First-principles data

crystal; symmetry; case; method; remark; highest Γ-point phonon frequency [cm⁻¹]
tetragonal Sc2Ag3; No. 139; at 5 GPa; PET-OMat-S (machine-learned potential); without LO-TO splitting; 228